Computed values

compound  symmetry  system  theory  remark  result
c-In2O3  -  P atom occupying an O lattice site (P_{O}), charge +1, atom: P with 1 O at 1.70 Å and 3 In at 2.34 to 2.53 Å, part of the defect  PBEsol ΔSCF on r2SCAN geometries  such values missed their lab check, which had only other elements  core-level P 2p binding-energy shift (relative to P on In's site at charge +2) -4.14 eV
beta-Si3N4  P63/m  P on Si's site next to P on Si's site, charge -2, atom: P with 4 N at 1.53 to 1.71 Å, part of the defect  PBEsol ΔSCF on r2SCAN geometries  such values missed their lab check, which had only other elements  core-level P 2p binding-energy shift (relative to P on Si's site at charge +1) -2.22 eV
zinc-blende InP  F-43m  vacancy of P, charge +1, atom: P with 4 In at 2.52 to 2.59 Å, 4.2 Å from the defect  r2SCAN ΔSCF  such values missed their lab check, which had only other elements; one k-point can split like atoms by about 0.3 eV  core-level P 2p binding-energy shift (relative to the perfect crystal) 0.36 eV; initial-state part of the P 2p shift (relative to the perfect crystal) 0.41 eV; final-state (screening) part of the P 2p shift (relative to the perfect crystal) -0.05 eV
wurtzite GaN  -  complex of a P atom occupying a N lattice site and a vacancy on the N sublattice (P_{N}–V_{N}), charge +3, atom: P with 4 Ga at 2.17 to 2.25 Å, part of the defect  HSE06 ΔSCF on r2SCAN geometries  such values missed their lab check, which had only other elements  core-level P 2p binding-energy shift (relative to P on Ga's site at charge +2) -4.77 eV
α-Ge  -  complex of a substitutional P dopant and a substitutional P dopant (P_{Ge}–P_{Ge}), at the measured lattice, charge 0, atom: P with 3 Ge at 2.33 to 2.35 Å and 1 P at 2.91 Å, part of the defect  PBEsol ΔSCF on r2SCAN geometries  such values missed their lab check, which had only other elements; one k-point can split like atoms by about 0.3 eV; less sure, as charge may have moved towards the hole  core-level P 2p binding-energy shift (relative to P on Ge's site at charge +1) -1.15 eV
4H-SiC  #186  complex of a F atom occupying a C lattice site and a P atom occupying a Si lattice site (F_{C}–P_{Si}), 4H polytype, charge 0, on the Si site with 4 C at 1.89 to 1.90 Å and the C site with 4 Si at 1.89 Å, atom: P with 3 C at 1.85 to 1.88 Å, part of the defect  r2SCAN ΔSCF  such values missed their lab check, which had only other elements  core-level P 2p binding-energy shift (relative to P on Si's site at charge +1) -2.53 eV; initial-state part of the P 2p shift (relative to P on Si's site at charge +1) -2.31 eV; final-state (screening) part of the P 2p shift (relative to P on Si's site at charge +1) -0.22 eV
2H-WSe2  #194  complex of a Cl atom occupying a Se lattice site and a P atom occupying a Se lattice site (Cl_{Se}–P_{Se}), 2H polytype, at the measured lattice, charge 0, atom: P with 3 W at 2.43 Å, part of the defect  r2SCAN ΔSCF  such values missed their lab check, which had only other elements  core-level P 2p binding-energy shift (relative to P on Se's site at charge -1) 0.48 eV; initial-state part of the P 2p shift (relative to P on Se's site at charge -1) 0.47 eV; final-state (screening) part of the P 2p shift (relative to P on Se's site at charge -1) 0.01 eV
zinc-blende GaP  #216  O atom occupying a P lattice site (O_{P}), charge -1, atom: P with 4 Ga at 2.35 to 2.76 Å, 3.3 Å from the defect  HSE06 ΔSCF on r2SCAN geometries  such values missed their lab check, which had only other elements  core-level P 2p binding-energy shift (relative to the perfect crystal) -0.64 eV
zinc-blende GaAs  F-43m  P on Ga's site, charge +2, atom: P with 4 As at 2.38 Å, part of the defect  r2SCAN ΔSCF  such values missed their lab check, which had only other elements; the reference defect: metastable, as the same atoms form a lower defect; one k-point can split like atoms by about 0.3 eV; less sure, as charge may have moved towards the hole  core-level P 2p binding-energy shift (relative to P on Ga's site at charge 0) 1.83 eV; final-state (screening) part of the P 2p shift (relative to P on Ga's site at charge 0) -0.07 eV
alpha-quartz SiO2  -  complex of a P atom occupying a Si lattice site and an O interstitial (P_{Si}–O_{i}), charge -1, atom: P with 5 O at 1.58 to 1.69 Å and 1 Si at 2.61 Å, part of the defect  HSE06 ΔSCF on r2SCAN geometries  such values missed their lab check, which had only other elements  core-level P 2p binding-energy shift (relative to P on Si's site at charge +1) -3.41 eV